Computed values

With HSE, we obtain for Sn substituting for Ga (site 3 of 4) in Ga2PAs (space group P1) (under +2% of biaxial strain in the (010) plane ({110} on the underlying cubic axes), 1 in 16) a theoretical width of the largest electronic gap close to E_F of 1.450 eV and a theoretical HOMO-LUMO gap of 0.000 eV. Measurements on undoped GaP0.5As0.5 (alloy, F-43m) find a band gap of 2.05 eV.
With GGA-PBEsol, we obtain for CdHg3SeS3 (space group R3m) a heat of formation of -0.32 eV/atom.